Simulation summary

We ran HSE06 on an interstitial N atom (N_{i}) in Ta2O5 glass (remark: this method failed its lab check; a learned potential made the glass) and found that its standard deviation over sites of the transition level above valence band (+1/0) is 0.40 eV, its standard deviation over sites of the transition level above valence band (0/-1) is 0.26 eV, its standard deviation over sites of the transition level above valence band (-2/-3) is 0.25 eV, its standard deviation over sites of the transition level above valence band (0/-2) is 0.17 eV, its standard deviation over sites of the transition level above valence band (-1/-3) is 0.17 eV and its standard deviation over sites of the transition level above valence band (0/-3) is 0.16 eV.